Simulation summary

At the r2SCAN+rVV10 level, non-polar orthorhombic (Pbcn) Hf0.5Zr0.5O2 with S on 1.56% of the anion sites (stress-free, Hf$_{16}$Zr$_{16}$O$_{63}$S SQS supercell, one configuration) (remark: not checked against measurements) shows an energy referenced to the polar Pca21 structure of 68.6 meV per formula unit.
At the LC-ωPBE-D3(BJ)/SMD//B3LYP-D4 with no outer waters level, [RuO(OH)$_4$](aq) + H$_3$PO$_4$(aq) = [RuO$_2$(H$_2$PO$_4$)(OH)(H$_2$O)](aq) + H$_2$O (ligand, in any protonation state: phosphate) (remark: not checked against measurements, and ωB97M-V/SMD's mean absolute error on binding constants is 9.3 log units; a closed shell was kept, though an open one is lower) shows a log_10 K (25 °C) of -1.9.
According to optB88-vdW//rev-vdW-DF2, the Al(C$_2$H$_5$)Cl* → Al(C$_2$H$_5$)* + Cl* step on Al-terminated D0₂₃-ZrAl$_3$(110) (remark: this method puts whole depositions too far uphill) has a ΔE$_r$ (each adsorbed species calculated separately) of -0.02 eV.
At the r2SCAN level, gallium(III) phosphide [P6$_3$mc, No. 186] (wurtzite, uniaxial tension along [0001], all other stress components relaxed) shows a deformation energy ΔE at 15% strain in tension of 197.3 meV/atom, a deformation energy ΔE at 16.2% strain in tension of 222.5 meV/atom and a deformation energy ΔE at 17.5% strain in tension of 247.2 meV/atom.
At the ωB97M-V/C-PCM//B3LYP-D4 level, the aqueous-phase reaction between HF and Ge(GeH$_3$)(OGeH$_3$)$_3$ forming GeF(OGeH$_3$)$_3$ and GeH$_4$ (purely implicit solvation in pure water, undissociated molecules at 1 M) (remark: checked against only a few measurements) shows a free-energy change ΔG from reactants to products at 25 °C of -38.7 kJ mol⁻¹.
According to ωB97X-D3(BJ), the transition state of the gas-phase silylation Ir(acac)(cod) + SiH2Cl2 → Ir(SiHCl2)(cod) + Hacac (singlet path, step 2 of 2; Hacac: acetylacetone (enol), acac: acetylacetonate, cod: 1,5-cyclooctadiene) has a scissile Ir–O bond distance of 2.02 Å, a Mayer bond order of the Ir–O bond broken in the reaction of 0.58, a scissile H–Si bond distance of 2.61 Å, a Mayer bond order of the H–Si bond broken in the reaction of 0.06, an Ir–Si distance (bond formed in the reaction) of 2.30 Å and an iridium-silicon bond order from Mayer analysis for the bond that the reaction forms of 0.91.
According to rev-vdW-DF2, the band of the symmetric Si-Cl stretch of Cl bonded to Si (mixed with the skeletal bend at Si bonded to C, two Cl and O; one mode per cell) at the reacting site before the step O-H* + O-Si(nPr)Cl2* → (O)2Si(nPr)Cl* + HCl (earlier: Si(nPr)Cl3 binds at O-H and loses Cl as HCl) on amorphous SiO$_2$ with a surface OH density of 4.1 nm⁻² (A$_{cell}$ = 1.5 nm²) (remark: not checked against measurements; one small patch, and a learned potential made the glass; less sure, as it couples to atoms that were held) has an infrared intensity per cell for polarization perpendicular to the surface of 35 km/mol.
According to LAK on r2SCAN geometries, an O atom (bonded to 2 In and 1 Ga; 3.69 Å from the defect) at interstitial H (charge -1; as a hydroxyl; nearest metals Zn at 2.5 Å, In at 2.5 Å, In at 2.7 Å, In at 2.8 Å and In at 3.0 Å) in amorphous In-Ga-Zn oxide (In:Ga:Zn = 4:1:1) (remark: such values missed their lab check; a learned potential made the glass; metals trap two of the electrons, and in HSE06 such forms are almost never as stable as charge +1; includes a lasting rearrangement of the glass) has a ¹⁷O QCC (C_Q) of 2.90 MHz.
At the HSE06 (partly with r2SCAN force constants) + T-matrix and Boltzmann transport level, a Ni substitutional (Ni$_\text{Si}$) in elemental silicon (defect charge -1, spin moment 1 μ$_B$, 1×10²⁰ defects per cm³, phonon-electron scattering not included) (remark: the same calculation in r2SCAN missed its lab check on dopants that give free carriers; leaves out scattering by the defect's spin or reorientation; rough, as its electronic state depends on the k-points) shows a reduction in lattice thermal conductivity at room temperature of 80 % and a defect-induced thermal resistivity at room temperature of 23 m K/kW.
According to HSE06-D3(BJ)//r2SCAN+rVV10, the etch step *Ta + *OH + HF(g) + NH3(g) → *Ta-F + H2O(g) + NH3(g) (HF turning OH into H2O, with NH3 as the proton's relay) on a-Ta$_2$O$_5$ (4.7 OH/nm²) (at a site with one Ta that starts bonded to O at 1.88, O at 1.89, O at 1.90, O at 1.91 and O at 2.05 Å, 1.27 nm² cell) (remark: one patch of a glass that a learned potential made; the saddle covers only a later part of the step; the surface is metastable, as it has a lower form) has a theoretical E$_{gap}$ (thin slab, incl. surface states, TS) of 4.80 eV.
At the harmonic transition-state theory on RPBE//rev-vdW-DF2 level, the reaction BHF2* → BHF* + F* on Pt(111) (remark: only an estimate, as no saddle converged; further bonds break past the saddle) shows a log10 of the forward rate constant in s⁻¹ at 200 °C of -4.7, a log10 of the forward rate constant in s⁻¹ at 300 °C of -1.7, a log10 of the forward rate constant in s⁻¹ at 400 °C of 0.4 and a log10 of the reaction probability per gas-surface collision at 300 °C of -16.8.
At the RPBE level, Ge diffusion along the coincidence interface of Ru(0001) with Ti-terminated TiN(111) (matched at 16:13 surface cells, rotated by 13.9°, TiN strained by 0.3% and 0.3%) (remark: the same calculation in r2SCAN missed its lab check; an idealized interface) shows a segregation energy from the Ru lattice interior, most stable bulk site as reference (negative = stable segregation) of -0.63 eV.
At the HSE06 level, a B vacancy (V$_\text{B}$) in hexagonal boron nitride (total spin moment of 2 μB in the -1 charge state and 1 μB in the -2 charge state) (remark: such values missed their lab check) shows a lattice relaxation energy in charge state -1, starting from the relaxed structure of charge state -2 of 1.36 eV and a lattice relaxation energy in charge state -2, starting from the relaxed structure of charge state -1 of 0.91 eV.
According to r2SCAN+rVV10, a surface Ta atom (bonded to 3 N, and to 2 F of the adsorbate; 0.1 Å above the adsorbate-free surface's top heavy atom) beside reacted MoF6 (split into F4Mo (on Ta) and 2 × F (on Ta)) on bare θ-TaN(0001), ending in Ta (areal coverage of 1.12 per square nanometer) (remark: the surface is metastable, as it has a lower form; other products may be lower) has a smallest bonded Ta–N distance of 2.24 Å, a longest Ta-N bond distance of 2.28 Å, a length of the shortest tantalum–fluorine bond to the adsorbate of 2.09 Å and a d$_{max}$(Ta–F) to the adsorbate of 2.34 Å.
According to HSE06, the Al–F complex (Al$_\text{La}$–F$_\text{O}$) in hexagonal lanthanum(III) oxide (charge 0, spin 1/2, on the O site with 6 La at a mean 2.73 Å, about C1 symmetry, nucleus: La with 7 O at 2.33 to 2.74 Å, 3.86 Å from the atom with the most spin) (remark: the cell is far too small for this state; the isotropic part lacks core polarization) has a principal ¹³⁹La hyperfine coupling of smallest magnitude of 21.4 MHz, a middle eigenvalue of the ¹³⁹La hyperfine interaction tensor (ordered by absolute value) of 22.3 MHz and a largest-magnitude principal value of the ¹³⁹La hyperfine tensor of 22.5 MHz.
At the HSE06 level, the Ga–N complex (Ga$_\text{Hf}$–N$_\text{O}$) in ordered Hf$_{0.5}$Zr$_{0.5}$O$_2$ [Pc, No. 7] (polar orthorhombic phase, Hf and Zr in alternate (001) planes, charge +1, spin 1/2, on the O site with 2 Hf and 1 Zr at a mean 2.11 Å, about C1 symmetry, nucleus: Hf with 7 O at 2.08 to 2.30 Å, 3.07 Å from the atom with the most spin) (remark: the isotropic part lacks core polarization) shows a ¹⁷⁷Hf A-tensor eigenvalue of smallest magnitude of 20.2 MHz, a ¹⁷⁷Hf HFC principal value A$_{ii}$ (second largest in magnitude) of 20.3 MHz and a ¹⁷⁷Hf A-tensor eigenvalue of largest magnitude of 26.8 MHz.